Computed values

## amorphous InGaZnO4 of low density (4.75 g/cm³), O atom (bonded to 1 In, 1 Ga and 1 Zn; 3.38 Å from the defect) at interstitial H (charge +1; as a hydroxyl; nearest metals Ga at 2.4 Å, In at 2.6 Å, Zn at 2.8 Å, Ga at 3.2 Å and Zn at 3.3 Å)
r²SCAN results
remark: such values missed their lab check; a learned potential made the glass
C_Q(¹⁷O): 5.23 MHz
ηQ: 0.27